At the r²SCAN+rVV10 level, Si-doped t-HfO2 (P42/nmc, 9.38% Si on cation sites) (zero stress, one Hf29Si3O64 special quasirandom structure (SQS)) (remark: not checked against measurements; the tetragonal cell is distorted, and is tetragonal only on average) shows a shortest lattice parameter of the pseudocubic cell of 5.009 angstrom, a b_pc (a_pc ≤ b_pc ≤ c_pc) of 5.017 angstrom and a length of the longest pseudocubic cell edge of 5.218 angstrom.
At the r²SCAN+rVV10 level, O-deficient, Sr-doped monoclinic ZrO2 (P21/c), 3.12% of cation sites holding Sr and 1.56% of O sites empty for charge neutrality (lattice-matched to the polar phase's (001) plane under +3% biaxial strain, own minimum-energy orientation, cation disorder from a single Zr31SrO63 SQS) (remark: not checked against measurements) shows a shortest lattice parameter of the pseudocubic cell of 5.128 angstrom, a b_pc (a_pc ≤ b_pc ≤ c_pc) of 5.218 angstrom and a length of the longest pseudocubic cell edge of 5.440 angstrom.